| crystal | space group | system | functional | result |
|---|---|---|---|---|
| BeMoN2 (beryllium molybdenum nitride) | R3m | - | HSE06 | theoretical direct gap E_g^dir 1.91 eV |
| Sc3FeC4 (scandium iron carbide) | Immm | - | r2SCAN | max. atomic moment 2.26 Bohr magnetons; J_s 0.06 T; magnitude of the spin polarization at the Fermi level 4 %; energy of the lowest non-ferromagnetic order relative to the ferromagnetic state -42 meV per magnetic atom |
| MnScZrS4 (manganese scandium zirconium sulfide) | Imma | (110) facet | r2SCAN | surface energy 0.6 J m⁻² |
| ordered Zr0.5Ti0.5O2 | C2/m | - | r2SCAN | total magnetic moment per atom 0.0 μB per atom |